| Compound | Symmetry | Theory | Result |
|---|---|---|---|
| Hf2AsP | R3m | DFT (PBEsol) | density of states within about 0.2 eV of the Fermi energy 0.141 states/eV per atom; polycrystalline shear modulus in the Voigt-Reuss-Hill approximation 85.33 GPa; VRH Young's modulus 214.1 GPa; C11 229.3 GPa; C12 84.64 GPa; C13 109.9 GPa |
| LiS8 | C2/m | HSE06+D3(BJ) | density of states within about 0.2 eV of the Fermi energy 0.213 states/eV per atom |